crystal & symmetry & system & method & remark & result \\
\hline
AuPdSrAs$_2$ & - & slab model of the (100) surface, about 9 Å thick (on the ordered crystal's own axes), with Cu for the outermost Au & HISS+SOC & - & density of states within about 0.2 eV of the Fermi energy 0.283 states/eV per atom \\
trigonal TiZr$_2$Pb$_3$O$_9$ & P3m1 & $\mathrm{Vac_{O}}^{×}$ (next to 1 Ti), 30-atom cell, from the pure elements & SOGGA & doubtful: it includes the strain energy of another functional's geometry & E$_{form}$ 4.79 eV \\
hexagonal Ga$_2$Mg & P6$_3$/mmc & (0001) surface plane, 3.4 Å film & optB88-vdW & doubtful: it includes the strain energy of another functional's geometry & surface energy 1.31 J/m2 \\
orthorhombic In$_7$NP$_6$ & Imm2 & $\mathrm{P_{In}}^{×}$ (site 4 of 4), 28-atom cell, from the pure elements & mBEEF & doubtful: it includes the strain energy of another functional's geometry & E$_{form}$ 1.62 eV \\
trigonal Ga$_3$In$_5$Te$_2$Se$_6$ & P3m1 & $\mathrm{Sb_{Te}}$ (next to 3 In), 1 in 6 & HSE06+D3(BJ) & - & calculated gap between the highest occupied and lowest unoccupied levels 0.000 eV \\
monoclinic NbCl$_4$ (niobium tetrachloride) & C2/m & - & HSE06+D3(BJ) & - & calculated band gap 2.05 eV \\
Ta4Al2CN & P-3m1 & O substituting for N, 1 in 4 & LDA & doubtful: it includes the strain energy of another functional's geometry & substitution energy -0.48 eV \\
tetragonal HfAsP & P4/nmm & $\mathrm{Sc_{Hf}}$, 1 in 8 & SevenNet-l3i5 (machine-learned potential) & - & substitution energy -0.03 eV \\
SiSn & P-3m1 & (10-10) surface, 11.0 Å film, hydrogen-capped & r²SCAN & - & VBM depth below vacuum 4.60 eV \\
rhombohedral ZnCdMg$_2$Te$_4$ & R3m & $\mathrm{Te_{Cd}}^{×}$, 32-atom cell & r²SCAN & - & calculated widest gap in the density of states around E$_F$ 0.743 eV; calculated gap between the highest occupied and lowest unoccupied levels 0.743 eV \\
GaAlSb2 & Pmn21 & (100) surface, 13.0 Å film & rev-vdW-DF2 & - & VBM depth below vacuum 4.91 eV \\
monoclinic Pt$_2$IrLa$_3$ & C2/m & $\mathrm{Ni_{Pt}}$ (site 1 of 2), 1 in 12 & r²SCAN & - & unit-cell parameter a 13.85 Å; lattice constant b 4.596 Å; cell length c 9.792 Å; mean distance between the dopant and its 8 nearest neighbours 2.927 Å; lattice volume change on a per-atom basis -0.531 % \\
monoclinic SnMnSe$_4$ & C2/m & 2D slab, 1 layer & v2-sregTM & doubtful & WF 5.82 eV \\
monoclinic SrWO$_4$ (strontium tungstate) & C2/c & $\mathrm{Bi_{W}}$, 1 in 4 & r²SCAN & - & total magnetization of the cell 1 μB; largest single-site spin moment (m$_{max}$) 0.270 μB \\
MoRh2Cu & I4/mmm & - & HSE03 & - & compression modulus 265 GPa \\
Co9B2Ge4 & I-42m & neutral O interstitial, 30-atom cell, from the pure elements & GGA-PBEsol & - & E$_{form}$ 0.64 eV \\
monoclinic CaSr$_3$Ge$_2$S$_8$ & C2 & - & HSE & - & volume 27.2 Å3/atom \\
triclinic SrSi$_7$P$_{10}$ & P1 & $\mathrm{Se_{P}}$ (site 3 of 10), 1 in 20 & r²SCAN & - & substitution energy 0.77 eV \\
tetragonal Al$_2$Zn$_2$Sr & I4/mmm & (100) surface plane, 6.3 Å film & r²SCAN & - & calculated band gap 0.00 eV \\
tetragonal SnSrRb$_2$Te$_4$ & I$\bar{4}$2m & - & r²SCAN & - & formation energy -1.12 eV atom⁻¹ \\
rhombohedral VInMg$_2$O$_6$ & R3 & neutral vanadium antisite on the In site, 40-atom cell & LDA & - & total magnetization of the cell 2 μB; largest single-site spin moment (m$_{max}$) 0.417 μB \\
monoclinic Sn$_3$ZrS$_4$Se$_4$ & C2/m & $\mathrm{Br_{S}}$ (next to 2 Sn and 1 Zr), 1 in 8 & SevenNet-l3i5 (machine-learned potential) & - & substitution energy -0.77 eV \\
monoclinic Cd$_4$Sr$_2$CaBa & Pm & - & r2SCAN+SOC & - & density of states within about 0.4 eV of the Fermi energy 0.811 states/eV per atom \\
tetragonal NiCaCN & P4/nmm & (100) surface plane, 10.3 Å film & HSE & - & density of states within about 0.2 eV of the Fermi energy 0.276 states/eV per atom \\